Experimentally, Cd2Nb2O7 (cubic, Fd-3m) has a density of 6.2 g/cm³.
Q: What does r²SCAN give for cadmium pyroniobate in I-42d?
A: The mass density is 6.18 g/cm3, the formation energy ΔEcp relative to the most competing phases is 12 meV per atom and the cohesion energy is 5.52 eV/atom.

Task: estimate the r2SCAN+rVV10 result for Cu2Hf4KSi4P2Se2F in I4/mmm.
Answer: cell volume per atom 18 Å³/atom

Task: estimate the r²SCAN result for a single copper impurity atom in TiZr2Hf2C3N2 in C2/m.
Answer: E_sol(Cu) 2.48 eV, enthalpy of dissolution per Cu atom at saturation 2.48 eV, misfit volume of Cu 8.3 Å^3 and ΔH_sol(saturation) − ΔH_sol(elemental reference) 0.00 eV

Q: What does PBEsol give for SnCeGe in Cmcm?
A: The elastic shear modulus is 43 GPa and the Young's modulus of elasticity is 108 GPa.

Task: estimate the r²SCAN result for Zr8In2N9 in R-3m.
Answer: Wulff-averaged surface energy 0.57 J/m2, proportion of the equilibrium particle surface occupied by the dominant facet type 77 %, degree of flatness of the equilibrium particle shape 6.45, crystal elongation from the Wulff construction 1, ECS sphericity 0.53 and formation energy at a particle size of 5 nm -1.550 eV/atom

Task: estimate the derived from a search for surface states (r2SCAN) result for Be2TeSe in Pna21 (remark: may differ on a face or cut of like energy).
Answer: bulk bandgap retention at the surface with a semilocal functional 92 %

Q: What does HSE06+D3 give for Sn3PbCs8Te12 in P1?
A: The cell volume per atom is 44 Å³/atom.

Q: What does r²SCAN give for ZnTeO4 in P2/c?
A: The calculated bandgap is 1.5 eV.